crystal & space group & method & remark & alloy formation enthalpy from the I4/mmm parent compounds MnAl3 and MnGa3 [meV atom⁻¹] \\
\hline
Mn2AlGa5 & C222 & HISS & doubtful & -2.950 \\